Ga5 Zn2 [C2/c, No. 15]; r²SCAN; wavelength (dip in reflectance) 600 nm; reflectance (dip in reflectance) 81 %